Simulation summary

Calculations on the (10-10) surface plane of LaScPd2Ga2 (P-3m1, trigonal) (15.4 Å slab) with BLYP yield a vacuum work function of 3.95 eV. With SCAN+rVV10, we obtain for the (11-20) surface plane of Sn2AsTe (R3m, rhombohedral) (6.1 Å slab) a vacuum work function of 4.76 eV. With PBEsol, we obtain for a film, in (001) orientation, of Y3Sc2 (t_film ≈ 8 Å, surface ∥ parent {11-21}_hex) a vacuum work function of 3.18 eV. Calculations on the (001) surface plane of Ni5Al (Pmmn, orthorhombic) (9.9 Å slab) with HSEsol (remark: doubtful) yield a vacuum work function of 4.08 eV. Calculations on the (010) surface of HfZrSn (Pnma) (9.6 Å film) with HSE06 yield a vacuum work function of 4.17 eV. Calculations on the (11-20) surface of Ag4CuIn (P3m1) (4.4 Å film) with AM05 (remark: doubtful) yield a vacuum work function of 4.19 eV. With PBEsol, we obtain for the (001) surface plane of Ti2Ta2C3 (C2/m, monoclinic) (10.4 Å slab) a vacuum work function of 3.27 eV. With r²SCAN, we obtain for the (110) surface plane of VCu2 (I4/mmm, tetragonal) (8.8 Å slab) a vacuum work function of 4.34 eV. With HSE06, we obtain for the (11-20) surface plane of Hf3ZrC2Sn2 (P3m1, trigonal) (8.3 Å slab) a vacuum work function of 3.64 eV. With PBEsol, we obtain for a film, in (101) orientation, of Sr6Sb3O2 (~15 Å thick, indexed on the ordered crystal's axes, outermost O replaced by N) a vacuum work function of 3.35 eV. With PBEsol, we obtain for the (100) surface plane of BaMgGa3 (I-4m2, tetragonal) (6.8 Å slab) a vacuum work function of 3.60 eV. Calculations on the (11-20) surface plane of IrRhZn4Si2 (P-6m2, hexagonal) (4.0 Å slab) with r2SCAN+SOC yield a vacuum work function of 4.71 eV.